DFT results

We ran r²SCAN on In in fcc Cu at the Σ = 11 symmetric tilt boundary, GB plane (332), rotation axis [1-10] (areal solute density 1/1.20 nm⁻²) (remark: only its sign was checked against measurements) and found that its Rice-Wang change in work of separation per solute atom, solute at its most stable site on either fracture surface (negative if embrittling) is -0.65 eV and its change in the Griffith work of interfacial separation due to the solute (most stable site on either fracture surface) is -0.09 J/m². When GaAs (F-43m) with Zr on 1.56% of the Ga sites (3.4×10²⁰ cm⁻³) (periodic array of neutral dopants, at the undoped r2SCAN lattice) is calculated with r²SCAN (remark: not checked against measurements), the calculated change in Eg due only to the lattice strain from the dopants is -0.043 eV. When a C atom (in C5H5MgO3; bonded to H, 2 C and Mg) of the adsorbed product of the step O-Mg(C5H5)* + O3 → O-Mg(C5H5O3)* (earlier: MgCp2 binds at O-H and loses Cp as CpH) on α-cristobalite SiO2(101) with 4.9 single silanols per nm² (coverage 0.61 per nm²) is calculated with PBEsol ΔSCF on r2SCAN+rVV10 geometries (remark: not checked against measurements; the product may have lower forms), the C 1s core-level shift with respect to C bound to H, 2 C and Mg in gas-phase magnesocene is -1.55 eV. When the reaction I(g) → I(surface) on initially bare Si(100), with buckled dimers (p(2×2)), after adsorbing 10.2 I per nm² (1.18 nm² cell) is calculated with HSE06//r2SCAN+rVV10 (remark: r2SCAN+rVV10 missed its lab check on metals; a rebuilt layer, which a real surface needn't reach), the avg. reaction energy, zero to current coverage is -2.08 eV. We ran harmonic transition-state theory on rev-vdW-DF2 on Zn(C2H5)Cl* → Zn(C2H5)* + Cl* on Ni(111) (remark: this method missed its lab check on barriers; no saddle, as the path falls straight to the products; a reactant or product has no intact minimum) and found that its log10 of the reverse rate constant in s⁻¹ at 300 °C, per site at unit coverages is 8.4. We ran r2SCAN with half a core hole on an O atom (neighbours Ga at 1.86 Å (which has 4 O), In at 2.16 Å (5 O), In at 2.46 Å (6 O); 2.06 Å from the defect) at an O vacancy (charge +2; the missing O was bonded to 2 In and 1 Ga; nearest metals Ga at 2.1 Å, In at 2.4 Å, In at 2.4 Å, In at 3.5 Å and Ga at 3.7 Å) in amorphous In-Ga-Zn oxide (In:Ga:Zn = 3:2:1) (remark: such values missed their lab check; a learned potential made the glass) and found that its O K-edge absorption onset shift relative to the same atom without the defect is -0.75 eV and its O K-edge absorption centroid shift relative to the same atom without the defect is -0.37 eV. When the recoil ejection of O from the surface of bare anatase TiO2(001) (T = 0 K, cell area A = 1.28 nm², E_recoil = 10.17 eV, outward and ⊥ surface, O bound to 2 substrate Ti atoms, height −0.01 Å relative to the topmost atom, single trajectory) is calculated with r2SCAN molecular dynamics, the O restoring force (t = 59.25 fs) is 0.57 eV/Å and the O restoring force (t = 73.99 fs) is 0.18 eV/Å. We ran HSE06 ΔSCF on r2SCAN+rVV10 geometries on an N atom (in C12H29N3Ta; bonded to 2 C and Ta; one of 2 alike) of the adsorbed product of the step O-H* + Ta(NtBu)(NEt2)3 → O-Ta(NtBu)(NEt2)2* + HNEt2 on hydroxylated α-Al2O3(0001), with 15.3 bridging OH per nm² (coverage 0.73 per nm²) (remark: not checked against measurements; the product may have lower forms) and found that its N 1s chemical shift referenced to N bonded to 2 C and Ta in gaseous tert-butylimidotris(diethylamido)tantalum is -1.43 eV.